Computed values

crystal, space group, system, theory, remark, result
C4BiSbO6, Cm, -, r2SCAN+D4, -, hole effective mass mh* harmonically averaged over directions 0.710 m_e
YLuH4 (yttrium lutetium hydride), No. 129, "(2,2) superlattice", optB88-vdW, -, average volume per atom 10.9 Å^3/atom
Ti3Te (titanium telluride), No. 194, -, LDA, -, average volume per atom 16.6 Å^3/atom
NaAg3HfS4 (sodium silver hafnium sulfide), No. 215, under +1.12% shear between [001] and [110], r2SCAN, -, total (electronic + ionic) dielectric constant 6.8
KLi2Sb (potassium lithium antimonide), No. 38, -, SevenNet-0 (machine-learned potential), without LO-TO splitting, ω_max(Γ) 469 cm⁻¹
Sc2CdSi2 (scandium cadmium silicide), No. 127, -, HSE06, -, density of states within about 0.2 eV of the Fermi energy 0.277 states/eV per atom
Li3H3ICl2Br3, No. 8, -, r2SCAN, -, average volume per atom 24.3 Å^3/atom
SnGeMnTe4, Cm, -, PBEsol, -, calculated E_gap 0.00 eV
CsRb2InBrCl3, Pm, -, PBEsol, doubtful, hole effective mass mh* harmonically averaged over directions 2.052 m_e
Rb2AgTlI4 (rubidium silver thallium iodide), No. 10, -, LDA, -, formation energy from the elements -1.13 eV per atom
Zn3Ag intermetallic, No. 187, -, WC, -, average volume per atom 14.7 Å^3/atom
IrSbP, No. 14, -1.5% (001) biaxial strain, r2SCAN, -, maximum first-shell bond length around phosphorus 2.530 Å; out-of-plane strain ε⊥ for the (001) orientation 0.802 %
In2AlNAs2, No. 8, -, HSE06, -, calculated E_gap 0.00 eV
TiSi2C3, No. 156, -, r2SCAN, -, formation energy from the elements -0.30 eV per atom
PbHg2ZnTe4 (lead mercury zinc telluride), No. 115, -, MS-B86bl, doubtful: the gap is so narrow that the bands may be inverted, hole effective mass mh* harmonically averaged over directions 0.219 m_e
Be4Zn2S3Se3, P3m1, -, HISS, -, calculated E_gap 3.58 eV